DFT results

compound; symmetry; experiment; theory; theoretical energy band gap [eV]
sodium hexafluoroantimonate(V); Fm-3m, cubic; -; DD-r2SCANH with spin-orbit coupling; 13.00
spinel ZnSc2S4; -; band gap 2.1 eV (spinel); HSE06 with spin-orbit coupling; 1.47